With GGA-PBEsol, we obtain for the band of the symmetric stretch of H bonded to B and Si (mixed with the antisymmetric stretch of H bonded to B and Si; one mode per cell) at the reacting site after the step B2H6(g) → BH3* + BH3(g) (at the two atoms of one dimer (bare Si and bare Ge)) on otherwise H-terminated Si(001)-2×1 (A_cell = 2.4 nm²) (remark: not checked against measurements; the product may have lower forms; rough, from few k-points) an IR intensity per cell summed over both in-plane directions of 200 km/mol.
With rev-vdW-DF2, we obtain for the band of the Hf-N stretch of N bonded to two C and Hf (mixed with the torsion of CH3 bonded to C; the 3rd highest in wavenumber of 3 such; 2 modes per cell) at the reacting site after the step O-H* + Hf(NEtMe)4 → O-Hf(NEtMe)3* + HNEtMe on hydroxylated α-cristobalite SiO2(101) (single silanols, 4.9 OH/nm²) (A_cell = 1.6 nm²) (remark: not checked against measurements; the product may have lower forms; less sure, as it couples to atoms that were held) a surface-normal component of the infrared intensity per cell of 2.8 km/mol.